First-principles data

- Cu (space group Fm-3m, #225), substitutional Be impurity: LAK + defect scattering theory residual resistivity increase per at.% of defects, dilute limit 0.621 μΩ cm per at.%
- prereactive complex in the gas-phase abstraction reaction of Cl atoms with AlH(CH3)2 forming Al(CH3)2 and HCl, doublet: ωB97X-D3(BJ) molar entropy at 298 K and 1 bar referenced to the isolated reactants -99.6 J/(mol K), Al–Cl bond length (additional bond between the reactants) 2.12 angstrom, Mayer bond order for the additional inter-reactant Al-Cl bond 1.10, q_Hirshfeld (first reactant fragment) 0.26 e, net spin population on the first reactant fragment 0.97